Sc3MoN4 [P2/c, No. 13], S-on-N substitution (SN) (next to 1 Mo and 5 Sc), 1 of 16 replaced / mBEEF / N(E) within ~0.4 eV of E_F: 0.201 states/eV per atom
BaTa4O6 [P4/mmm, No. 123], Zr-on-Ba substitution (ZrBa), 1 of 4 replaced / r2SCAN+rVV10+SOC (remark: doubtful: a missing or small moment may come from starting with too little spin, or none) / N(E) within ~0.4 eV of E_F: 0.253 states/eV per atom
La3GeN [C2/m, No. 12], neutral H in an interstitial position (H_i), 30-site supercell / PBEsol / N(E) within ~0.4 eV of E_F: 0.647 states/eV per atom
Mg3Y3CuZnAl [P-6] / PBEsol / N(E) within ~0.4 eV of E_F: 0.726 states/eV per atom
Mg4RhGa [I4/mcm], Pb substituting for Ga, 1 in 4 / OFR2 / N(E) within ~0.4 eV of E_F: 0.380 states/eV per atom
BaGaP2O8 [P-3], Ge substituting for P, 1 in 6 / PBEsol / N(E) within ~0.4 eV of E_F: 0.754 states/eV per atom
CaYPt4Sn2 [P-6m2] / PBEsol / N(E) within ~0.4 eV of E_F: 0.487 states/eV per atom
Ta7Nb9 [Pm-3m], neutral Nb vacancy (next to 1 Nb and 7 Ta), 32-atom cell / HISS / N(E) within ~0.4 eV of E_F: 0.995 states/eV per atom
Ni3In2Bi [P-6m2, No. 187], neutral Ni-on-Bi antisite (NiBi), 36-site supercell / HSE12 / N(E) within ~0.4 eV of E_F: 0.351 states/eV per atom
CaMg8Pd4 [C2/m, No. 12], Zr-on-Ca substitution (ZrCa), 1 of 4 replaced / PBEsol / N(E) within ~0.4 eV of E_F: 0.466 states/eV per atom
Ba2Co3O5 [Immm, No. 71] / r2SCAN / N(E) within ~0.4 eV of E_F: 0.335 states/eV per atom / spin polarization near the Fermi level: -60.95 % / maximum site-projected spin moment: 2.595 μB
Cr4CP3 [C2, No. 5] / PBEsol / N(E) within ~0.4 eV of E_F: 0.682 states/eV per atom / energy relative to the composition-weighted average of CrP and CrC in their Cmcm forms: 108.4 meV per atom
Hf3S3Se2Te [P3m1, No. 156] / r2SCAN+rVV10 (remark: doubtful) / N(E) within ~0.4 eV of E_F: 0.155 states/eV per atom
Y8Si5As [I-4, No. 82], neutral As-on-Si antisite (AsSi) (site 1 of 2), 28-site supercell / r2SCAN / N(E) within ~0.4 eV of E_F: 0.625 states/eV per atom
Ba2MgAu4Ge3 [C222, No. 21], In-on-Ge substitution (InGe) (5-fold site), 1 of 9 replaced / PBEsol / N(E) within ~0.4 eV of E_F: 0.448 states/eV per atom
Hf7NbRh2Zn2 [I4/mmm, No. 139], dopants far apart / PBEsol / N(E) within ~0.4 eV of E_F: 0.655 states/eV per atom / energy change ΔE on forming the pair from isolated defects: -0.011 eV
La3Cu2Zn7 [C2/m, No. 12] / r2SCAN / N(E) within ~0.4 eV of E_F: 0.588 states/eV per atom
TaW3S5Se3 [P1, No. 1], neutral Se monovacancy (VSe) (site 1 of 3), 24-site supercell / rev-vdW-DF2 / N(E) within ~0.4 eV of E_F: 0.322 states/eV per atom
Mg2ScPd [Cmcm, No. 63], Ca-on-Mg substitution (CaMg), 1 of 12 replaced / r2SCAN / N(E) within ~0.4 eV of E_F: 0.629 states/eV per atom
Sc4Ir7Ge6 [Im-3m, No. 229], Zn-on-Ge substitution (ZnGe), 1 of 12 replaced / HISS / N(E) within ~0.4 eV of E_F: 0.300 states/eV per atom
Ba2Zn3In2 [C2/m, No. 12] / r2SCAN+SOC / N(E) within ~0.4 eV of E_F: 0.671 states/eV per atom
Fe5Ni6Si [C2/m] / HSEsol / N(E) within ~0.4 eV of E_F: 0.316 states/eV per atom / spin polarization near the Fermi level: -32.27 % / maximum site-projected spin moment: 3.267 μB
RhCoZnGa [F-43m, No. 216], neutral Ga-on-Rh antisite (GaRh), 32-site supercell / HSE06 / N(E) within ~0.4 eV of E_F: 0.197 states/eV per atom
Pt3TeS5 [Cm, No. 8] / rev-vdW-DF2 / N(E) within ~0.4 eV of E_F: 0.208 states/eV per atom